DFT results

1. MnPd6Zn5 (001) surface [Cmmm]: r2SCAN electron work function 4.0 eV
2. CuRuO4 (111) surface [Cmmm]: r2SCAN electron work function 6.3 eV